Calculated properties

Calculations on the (001) surface of InGaAl2O6 in C2/c (7.8 Å film) with TM (remark: doubtful: it includes the strain energy of another functional's geometry) yield a surface energy of 1.49 J/m². Calculations on SiSbTe3 in R-3 with PBEsol+D3(BJ) (remark: doubtful: it includes the strain energy of another functional's geometry) yield an energy of formation of -0.04 eV per atom.